Compound & Symmetry & Method & a [Å] & Unit-cell parameter c [Å] \\
\hline
trigonal AlIn5N5As & No. 156 & r2SCAN & 3.543 & 18.09 \\